DFT results

r²SCAN+rVV10 run on 4-atom Sb cluster on α-SiO₂(101) (cristobalite) with a surface F density of 4.9 nm⁻², lowest-energy geometry found, no chemical reaction with the support (remark: this method missed its lab check) finished: average adatom–adatom binding energy per atom of the cluster, isolated-adatom reference (positive = attractive) = 2.19 eV, energy required to detach a single atom from the cluster onto the bare surface as an isolated adatom = 3.71 eV, binding energy per atom relative to free atoms (positive = bound) = 2.36 eV, energy to split into supported clusters of 2 and 2 atoms = 3.26 eV
RPBE//rev-vdW-DF2 run on reaction Ru(C2H5)Cp(CO)* → Ru(C2H5)(Cp)* + CO* on Ru(10-11) (remark: this method puts whole depositions too far uphill; a bond is so stretched that an adsorbate may be little more than its pieces) finished: reaction energy with each species adsorbed separately = 0.17 eV
rev-vdW-DF2 run on SiH₂Cl(ads) → SiH₂(ads) + Cl(ads) on the Mo(111) surface (remark: not checked against measurements) finished: reaction energy with each species adsorbed separately = -0.74 eV
scalar-relativistic LDA run on La–Tl pair (neutral atoms, isolated), lowest state found, referenced to the free atoms (remark: not checked against measurements; lacks spin-orbit coupling, which matters here) finished: pair potential V(r) at r = 2 Å = 5.777 eV, pair potential V(r) at r = 2.2 Å = 1.564 eV, pair potential V(r) at r = 2.4 Å = -0.484 eV, pair potential V(r) at r = 2.6 Å = -1.453 eV, pair potential V(r) at r = 2.8 Å = -1.936 eV
LAK on r²SCAN geometries run on amorphous InGaZnO_x (In/Ga/Zn molar ratio 5/1/6), Zn atom (bonded to 4 O; 2.91 Å from the defect) at interstitial H (charge -1; as H on metal; nearest metals In at 1.9 Å, In at 2.0 Å, In at 2.2 Å, Zn at 2.9 Å and In at 3.5 Å) (remark: such values missed their lab check; a learned potential made the glass; usually not the lowest form at this charge; includes a lasting rearrangement of the glass) finished: zinc-67 quadrupolar coupling C_Q = -10.4 MHz
ωB97M-V//ωB97X-D3(BJ) run on the gas-phase dissociation RuF(CO)2⁺ → RuF(CO)⁺ + CO (remark: not checked against measurements; unsure, as CCSD(T) disagrees; a ground state's spin is unsure) finished: energy of dissociation at 0 K = 1.67 eV
transition-state theory on r²SCAN-D4//PBE0-D3(BJ) run on gas-phase reaction B(NEt2)3 → BH(NEt2)2 + EtN=CHMe (remark: not checked against measurements) finished: log10[k∞(200 °C)/s⁻¹] = -15.2, log10[k∞(300 °C)/s⁻¹] = -10.0, log10[k∞(400 °C)/s⁻¹] = -6.4
r2SCAN run on amorphous In-Ga-Zn oxide (In:Ga:Zn = 5:1:3), O atom (bonded to 4 In at 2.16 to 2.23 Å), defect-free, quenched sample 2 (remark: such values missed their lab check; a learned potential made the glass) finished: C_Q (e²qQ/h) of ¹⁷O = 2.43 MHz, quadrupole asymmetry parameter η = 0.50
r²SCAN+rVV10 run on amorphous Si₃N₄, surface groups: 4.3 NH₂/nm² + 4.3 NH/nm², tricarbonyl(2,3-dimethylbutadiene)ruthenium adsorbed, 1.16 nm² periodic slab model (remark: one patch of a glass that a learned potential made; the slab has a lower form) finished: closest approach of the molecule's C to any surface H atom = 2.40 Å, net Bader charge of the adsorbed molecule = -0.02 e
r²SCAN+rVV10 run on amorphous AlOF model, reaction AlI2* + F* + SiI4(g) → AlI3* + SiFI3(g) at a top Al atom (originally bonded to 4 F and 2 O), 1.39 nm² cell of a rebuilt version of the surface (remark: not checked against measurements; a state may be metastable; one site of one small amorphous model) finished: reaction energy ΔE for taking up the ligand = 1.08 eV
r²SCAN+rVV10 run on freestanding 2H-phase WSe₂ monolayer with one W atom replaced by Ta under 2% in-plane biaxial tension (remark: not checked against measurements) finished: neutral formation energy from bcc Ta and bcc W = -0.88 eV
transition-state theory on r²SCAN+rVV10 run on hydroxylated m-ZrO₂(1̄11) surface (4.5 bridging OH/nm²), reaction MoCl5 → MoCl4* + Cl* at a full inhibitor layer of (dimethylamino)trimethylsilane (bound by SiMe3(NMe2) + H* → SiC3H9* + C2H7N; 3.0 per nm²), less one molecule per cell,, 10 Pa gas pressure, 1.33 nm² cell (remark: not checked against measurements; other bonds change too; the product can fall back, so it assumes a further step that takes 1 s; with estimated vibrations) finished: log₁₀ of the net reaction rate per surface site (s⁻¹) at 250 °C, side reactions ignored = -0.6, log₁₀ of the net reaction rate per surface site (s⁻¹) at 400 °C, side reactions ignored = -0.7, log₁₀ of the net reaction rate per surface site (s⁻¹) at 550 °C, side reactions ignored = -2.9
HSE06-D3(BJ)//r²SCAN+rVV10 run on H-covered Si(001)-2×1, strained by +3.0% in its plane, reaction BH3(g) + H* → BH2* + H2(g) (exchange with a surface group; the two bonds swap partners) at a surface Si atom, 2.51 nm² cell (remark: not checked against measurements; a higher saddle may lie on the way; the saddle covers only a later part of the step) finished: activation energy from the adsorbed state = 0.81 eV, relative energy of the transition state (zero = separated reactants) = -0.12 eV, ΔE‡_rev (adsorbed products) = 0.08 eV, overall energy barrier including desorption (largest rise from any state to a later one) = 0.81 eV
PBEsol run on polar orthorhombic (Pca21) Hf0.5Zr0.5O2 with La on 6.25% of the cation sites and compensating vacancies on 1.56% of the O sites, (001) film at +2% biaxial strain, one quasi-random Hf15Zr15La2O63 cell (remark: not checked against measurements) finished: a-axis length = 5.377 Å, unit-cell parameter b = 5.161 Å, unit-cell dimension along the c axis = 5.041 Å
rev-vdW-DF2 run on solid Ga(C3H9Sb)Cl3 (C3H9Sb has SMILES [CH3][Sb]([CH3])[CH3]), molecular crystal, space group Pnma, Z = 4 finished: density = 2.314 g/cm3, length of the shortest crystallographic axis = 6.408 Å, second-longest unit-cell edge = 9.995 Å, longest unit-cell edge = 15.365 Å, frequency of the lowest optical mode at the Γ point = 4 cm-1
r2SCAN run on amorphous InGaZnO_x (In/Ga/Zn molar ratio 1/1/2), In atom (neighbours O at 2.05, 2.05, 2.13, 2.30 and 2.61 Å; nearest metal Zn at 3.15 Å; 6.39 Å from the defect) at an O vacancy holding one H (charge 0; as H on metal; the missing O was bonded to 1 Ga and 2 Zn; nearest metals Ga at 1.8 Å, Zn at 2.1 Å, Zn at 2.7 Å, Zn at 2.8 Å and Zn at 3.7 Å) (remark: a learned potential made the glass; it may ionize in a larger cell; this form is never the stable one in HSE06) finished: Ns↑ − Ns↓ in the atom's PAW sphere = 0.003 electrons, p-projected spin density integrated over the atomic PAW sphere = 0.000 electrons, atomic d spin population ρd within the PAW radius = 0.001 electrons